First-principles data

Within r2SCAN, Ni14GaAs (nickel gallium arsenide) (No. 123) is found to have a Ni 3d contribution to N(EF) in states per eV per Ni atom of 1.24, a Ga 4s contribution to N(EF) in states per eV per Ga atom of 0.077, a Ga 4p contribution to N(EF) in states per eV per Ga atom of 0.20, an As 4s contribution to N(EF) in states per eV per As atom of 0.065 and an As 4p contribution to N(EF) in states per eV per As atom of 0.25.
Sr4LaAg5 intermetallic (No. 123) was studied in r2SCAN, where its Sr 4d contribution to N(EF) in states per eV per Sr atom equals 1.09, its La 5d contribution to N(EF) in states per eV per La atom equals 1.34, its La 4f contribution to N(EF) in states per eV per La atom equals 0.16 and its Ag 4d contribution to N(EF) in states per eV per Ag atom equals 0.047.
Sr2Au3Ga4Al (P-4m2) was studied in r2SCAN, where its Sr 4d contribution to N(EF) in states per eV per Sr atom equals 0.44, its Au 5d contribution to N(EF) in states per eV per Au atom equals 0.10, its Ga 4s contribution to N(EF) in states per eV per Ga atom equals 0.046, its Ga 4p contribution to N(EF) in states per eV per Ga atom equals 0.47 and its Al 3p contribution to N(EF) in states per eV per Al atom equals 0.23.
Sr2Cu3Al6 (P-62m) was studied in r2SCAN, where its Sr 4d contribution to N(EF) in states per eV per Sr atom equals 0.35, its Cu 3d contribution to N(EF) in states per eV per Cu atom equals 0.071 and its Al 3p contribution to N(EF) in states per eV per Al atom equals 0.36.
KZn2Ge2 (potassium zinc germanide) (No. 139) was studied in r2SCAN, where its Zn 3d contribution to N(EF) in states per eV per Zn atom equals 0.014, its Ge 4s contribution to N(EF) in states per eV per Ge atom equals 0.018 and its Ge 4p contribution to N(EF) in states per eV per Ge atom equals 0.47.
Ti4AlSnC2 (titanium aluminum tin carbide) (No. 187) was studied in r2SCAN, where its Ti 3d contribution to N(EF) in states per eV per Ti atom equals 0.57, its Al 3p contribution to N(EF) in states per eV per Al atom equals 0.15, its Sn 5s contribution to N(EF) in states per eV per Sn atom equals 0.019, its Sn 5p contribution to N(EF) in states per eV per Sn atom equals 0.17 and its C 2p contribution to N(EF) in states per eV per C atom equals 0.030.
LaCu8Zn4 intermetallic (No. 139) was studied in r2SCAN, where its La 5d contribution to N(EF) in states per eV per La atom equals 1.40, its La 4f contribution to N(EF) in states per eV per La atom equals 0.077, its Cu 3d contribution to N(EF) in states per eV per Cu atom equals 0.11 and its Zn 3d contribution to N(EF) in states per eV per Zn atom equals 0.012.
Within r2SCAN, Sc3ZrBi2 (P-4m2) is found to have a Sc 3d contribution to N(EF) in states per eV per Sc atom of 1.11, a Zr 4d contribution to N(EF) in states per eV per Zr atom of 1.15, a Bi 6s contribution to N(EF) in states per eV per Bi atom of 0.005 and a Bi 6p contribution to N(EF) in states per eV per Bi atom of 0.052.
LaMg10Zn2 intermetallic (No. 69) was studied in r2SCAN, where its La 5d contribution to N(EF) in states per eV per La atom equals 1.05, its La 4f contribution to N(EF) in states per eV per La atom equals 0.087 and its Zn 3d contribution to N(EF) in states per eV per Zn atom equals 0.004.
Sc4FeIn3 intermetallic (No. 123) was studied in r2SCAN, where its Sc 3d contribution to N(EF) in states per eV per Sc atom equals 0.61, its Fe 3d contribution to N(EF) in states per eV per Fe atom equals 1.00, its In 5s contribution to N(EF) in states per eV per In atom equals 0.021 and its In 5p contribution to N(EF) in states per eV per In atom equals 0.19.
Within r²SCAN+rVV10, La4Cu3Sb8 (lanthanum copper antimonide) (No. 121) is found to have a La 5d contribution to N(EF) in states per eV per La atom of 0.23, a La 4f contribution to N(EF) in states per eV per La atom of 0.098, a Cu 3d contribution to N(EF) in states per eV per Cu atom of 0.12, a Sb 5s contribution to N(EF) in states per eV per Sb atom of 0.029 and a Sb 5p contribution to N(EF) in states per eV per Sb atom of 0.38.
Within r²SCAN+rVV10, K2MgBr6 (potassium magnesium bromide) (No. 12) is found to have a Br 4p contribution to N(EF) in states per eV per Br atom of 0.15.